First-principles data

an N vacancy near the interface of Si3N4 on the polar faces of Al0.25Ga0.75N, 3.3 Å into the Al0.25Ga0.75N from interface 2, the N face, (000-1), of Al0.25Ga0.75N against Si3N4, at a site bonded to 1 Al + 3 Ga by HSE06 (remark: one site in one model; a metastable level; this method missed its lab check) → vertical trap level above EV of Al0.25Ga0.75N, charge state +2 → +1 1.88 eV, structural relaxation energy after vertical charging, q = +2 to q = +1 1.05 eV, mass-weighted structural difference between the equilibrium geometries in charge states +2 and +1 4.0 amu^½ Å
O-vacancy defect near the interface between Al2O3 and Al0.25Ga0.75N(0001), amorphous Al2O3 on Al0.25Ga0.75N(0001) (Ga face), interface no. 1, 2.7 Å from the interface into the Al2O3, site with 4 Al nearest neighbours by HSE06 (remark: one site in one model; one charge is only metastable; not converged with the cell's size; a lower structure may be missing; this method missed its lab check; includes rebonding) → vertical trap level above EV of Al0.25Ga0.75N, charge state +1 → +2 1.66 eV, structural relaxation energy after vertical charging, q = +1 to q = +2 2.57 eV, mass-weighted structural difference between the equilibrium geometries in charge states +2 and +1 5.1 amu^½ Å